{"formula": "La₆Sb₃P₂Te", "sg": "C2/m", "xc": "r²SCAN+rVV10", "field gradient Vzz (P) [×10²¹ V/m²]": -0.45, "field gradient's asymmetry (P)": 0.41, "field gradient Vzz (Te) [×10²¹ V/m²]": -2.45, "field gradient's asymmetry (Te)": 0.49}
{"formula": "K₃Mn₂Cl₂F₅", "sg": "I4/mmm", "xc": "r²SCAN+U", "field gradient Vzz (Mn) [×10²¹ V/m²]": -0.57, "field gradient's asymmetry (Mn)": 0.00, "quadrupole coupling size (Mn) [MHz]": 4.53, "highest NQR line (Mn) [MHz]": 1.36, "field gradient Vzz (Cl) [×10²¹ V/m²]": 5.07, "field gradient's asymmetry (Cl)": 0.00}
{"formula": "KPbVCl₆", "sg": "P312", "xc": "r²SCAN+U+rVV10", "field gradient Vzz (V) [×10²¹ V/m²]": 7.30, "field gradient's asymmetry (V)": 0.00, "quadrupole coupling size (V) [MHz]": 9.18, "highest NQR line (V) [MHz]": 1.97, "field gradient Vzz (Cl) [×10²¹ V/m²]": -7.70, "field gradient's asymmetry (Cl)": 0.98}
{"formula": "BaPdCuSb₂", "sg": "P4/nmm", "xc": "r²SCAN", "field gradient Vzz (Ba) [×10²¹ V/m²]": 3.72, "field gradient's asymmetry (Ba)": 0.00, "quadrupole coupling size (Ba) [MHz]": 21.2, "highest NQR line (Ba) [MHz]": 10.6, "field gradient Vzz (Pd) [×10²¹ V/m²]": -3.69, "field gradient's asymmetry (Pd)": 0.00}
{"formula": "LaPa₃N₆", "sg": "P2₁/m", "xc": "r²SCAN", "field gradient Vzz (La) [×10²¹ V/m²]": 5.47, "field gradient's asymmetry (La)": 0.63, "quadrupole coupling size (La) [MHz]": 27.2, "highest NQR line (La) [MHz]": 5.60}
{"formula": "Ni3Sn-type La₃Al", "sg": "P6₃/mmc", "xc": "r²SCAN", "field gradient Vzz (La) [×10²¹ V/m²]": -7.40, "field gradient's asymmetry (La)": 0.93, "quadrupole coupling size (La) [MHz]": 36.9, "highest NQR line (La) [MHz]": 7.17, "field gradient Vzz (Al) [×10²¹ V/m²]": -0.68, "field gradient's asymmetry (Al)": 0.00}
{"formula": "KTlCoCl₄", "sg": "P2₁/m", "xc": "r²SCAN+U+rVV10", "field gradient Vzz (Co) [×10²¹ V/m²]": 1.08, "field gradient's asymmetry (Co)": 0.30, "quadrupole coupling size (Co) [MHz]": 11.0, "highest NQR line (Co) [MHz]": 2.33}
{"formula": "SrZn₁₁Ga", "sg": "C2/m", "xc": "r²SCAN", "field gradient Vzz (Sr) [×10²¹ V/m²]": 1.40, "field gradient's asymmetry (Sr)": 0.49, "quadrupole coupling size (Sr) [MHz]": 10.4, "highest NQR line (Sr) [MHz]": 1.69, "field gradient Vzz (Ga) [×10²¹ V/m²]": -2.31, "field gradient's asymmetry (Ga)": 0.63}
{"formula": "YCu₁₁Al", "sg": "C2/m", "xc": "r²SCAN", "field gradient Vzz (Y) [×10²¹ V/m²]": -1.73, "field gradient's asymmetry (Y)": 0.53, "field gradient Vzz (Al) [×10²¹ V/m²]": -1.72, "field gradient's asymmetry (Al)": 0.55, "quadrupole coupling size (Al) [MHz]": 6.09, "highest NQR line (Al) [MHz]": 1.73}
{"formula": "LaFeGa", "sg": "C2/m", "xc": "r²SCAN", "field gradient Vzz (Ga) [×10²¹ V/m²]": 8.34, "field gradient's asymmetry (Ga)": 0.59, "quadrupole coupling size (Ga) [MHz]": 34.5, "highest NQR line (Ga) [MHz]": 18.2}
{"formula": "Ca₂Pd₂Pt₂As₃", "sg": "I-4m2", "xc": "r²SCAN", "field gradient Vzz (Ca) [×10²¹ V/m²]": -0.30, "field gradient's asymmetry (Ca)": 0.13, "quadrupole coupling size (Ca) [MHz]": 0.300, "highest NQR line (Ca) [MHz]": 0.064}
{"formula": "K₃ErSi₂O₇", "sg": "P6₃/mcm", "xc": "r²SCAN", "field gradient Vzz (Si) [×10²¹ V/m²]": 2.66, "field gradient's asymmetry (Si)": 0.19}
{"formula": "Ag₆TeS₂", "sg": "C2/m", "xc": "r²SCAN+rVV10", "field gradient Vzz (Te) [×10²¹ V/m²]": 30.8, "field gradient's asymmetry (Te)": 0.88, "field gradient Vzz (S) [×10²¹ V/m²]": 4.98, "field gradient's asymmetry (S)": 0.82, "quadrupole coupling size (S) [MHz]": 8.35, "highest NQR line (S) [MHz]": 4.63}
{"formula": "Ba₂BiCu₄O₈", "sg": "Cmmm", "xc": "r²SCAN+U", "field gradient Vzz (Ba) [×10²¹ V/m²]": 9.06, "field gradient's asymmetry (Ba)": 0.81, "quadrupole coupling size (Ba) [MHz]": 51.7, "highest NQR line (Ba) [MHz]": 28.5, "field gradient Vzz (Bi) [×10²¹ V/m²]": -4.82, "field gradient's asymmetry (Bi)": 0.36}
{"formula": "MgPd₂Al", "sg": "P4/mmm", "xc": "r²SCAN", "field gradient Vzz (Mg) [×10²¹ V/m²]": 0.03, "field gradient Vzz (Pd) [×10²¹ V/m²]": 2.36, "field gradient's asymmetry (Pd)": 0.47, "quadrupole coupling size (Pd) [MHz]": 37.7, "highest NQR line (Pd) [MHz]": 10.9, "field gradient Vzz (Al) [×10²¹ V/m²]": 0.68}
{"formula": "K₂PdBr₄Cl₂", "sg": "C2/m", "xc": "r²SCAN+rVV10", "field gradient Vzz (K) [×10²¹ V/m²]": -0.56, "field gradient's asymmetry (K)": 0.02, "quadrupole coupling size (K) [MHz]": 0.823, "highest NQR line (K) [MHz]": 0.412, "field gradient Vzz (Br) [×10²¹ V/m²]": 54.7, "field gradient's asymmetry (Br)": 0.03}
{"formula": "FeIF₃", "sg": "P2₁/c", "xc": "r²SCAN+U", "field gradient Vzz (Fe) [×10²¹ V/m²]": -1.24, "field gradient's asymmetry (Fe)": 0.77, "field gradient Vzz (I) [×10²¹ V/m²]": 134, "field gradient's asymmetry (I)": 0.30, "quadrupole coupling size (I) [MHz]": 2227, "highest NQR line (I) [MHz]": 656}
{"formula": "Sc₇Sn", "sg": "Fm-3m", "xc": "r²SCAN", "field gradient Vzz (Sn) [×10²¹ V/m²]": 0.49, "field gradient's asymmetry (Sn)": 0.00}
{"formula": "Sc2NiCu", "sg": "P4/mmm", "xc": "r²SCAN", "field gradient Vzz (Sc) [×10²¹ V/m²]": 0.34, "field gradient's asymmetry (Sc)": 0.99, "quadrupole coupling size (Sc) [MHz]": 1.83, "highest NQR line (Sc) [MHz]": 0.352, "field gradient Vzz (Ni) [×10²¹ V/m²]": 0.19, "field gradient's asymmetry (Ni)": 0.00}
{"formula": "SrAu₂Zn₂In", "sg": "P-3m1", "xc": "r²SCAN", "field gradient Vzz (Sr) [×10²¹ V/m²]": -1.99, "field gradient's asymmetry (Sr)": 0.00, "quadrupole coupling size (Sr) [MHz]": 14.7, "highest NQR line (Sr) [MHz]": 2.44, "field gradient Vzz (Zn) [×10²¹ V/m²]": 6.57, "field gradient's asymmetry (Zn)": 0.00}
{"formula": "Y3CoGa3Si2", "sg": "P-62m", "xc": "r²SCAN", "field gradient Vzz (Y) [×10²¹ V/m²]": -2.55, "field gradient's asymmetry (Y)": 0.26, "field gradient Vzz (Co) [×10²¹ V/m²]": 6.34, "field gradient's asymmetry (Co)": 0.00, "quadrupole coupling size (Co) [MHz]": 64.4, "highest NQR line (Co) [MHz]": 13.8}
{"formula": "C₃₂H₂₀Co₂N₂O₈", "sg": "C2/m", "xc": "r²SCAN+rVV10", "field gradient Vzz (N) [×10²¹ V/m²]": -7.81, "field gradient's asymmetry (N)": 0.42, "quadrupole coupling size (N) [MHz]": 3.86, "highest NQR line (N) [MHz]": 3.30, "field gradient Vzz (Co) [×10²¹ V/m²]": -8.49, "field gradient's asymmetry (Co)": 0.13}
{"formula": "CoAl₆Si₂", "sg": "P-62m", "xc": "r²SCAN", "field gradient Vzz (Co) [×10²¹ V/m²]": 2.23, "field gradient's asymmetry (Co)": 0.00, "quadrupole coupling size (Co) [MHz]": 22.6, "highest NQR line (Co) [MHz]": 4.85, "field gradient Vzz (Si) [×10²¹ V/m²]": 1.34, "field gradient's asymmetry (Si)": 0.00}
{"formula": "La₃Mg₃TlIn₂", "sg": "P-62m", "xc": "r²SCAN", "field gradient Vzz (La) [×10²¹ V/m²]": 10.4, "field gradient's asymmetry (La)": 0.79, "quadrupole coupling size (La) [MHz]": 52.0, "highest NQR line (La) [MHz]": 10.4, "field gradient Vzz (Mg) [×10²¹ V/m²]": -0.46, "field gradient's asymmetry (Mg)": 0.36}